Calculated properties

A surface Ru atom (bonded to 9 Ru, and to N of the adsorbate; 1.2 Å below the adsorbate-free surface's top heavy atom; one of 2 alike) beside intact adsorbed 1,3-dimethylimidazol-2-ylidene on (2×2)-O_hcp/Ru(0001) at θ_O = 0.25 (surface concentration Γ = 0.99 nm⁻²) was studied in r²SCAN ΔSCF on r²SCAN+rVV10 geometries (remark: its lab check passed, but had no case like this; a bond of the surface opens), where its binding energy E_b of the ruthenium 3d5/2 level with respect to the Fermi energy after calibration to one experimental line equals 279.96 eV, its Ru 3d5/2 chemical shift referenced to the substrate's own Ru 3d5/2 line equals -0.03 eV, its Ru 3d5/2 core-level shift excluding final-state screening, relative to the same line of the substrate equals -0.06 eV and its Ru 3d5/2 XPS shift due to final-state effects, measured from the substrate's own peak equals 0.03 eV.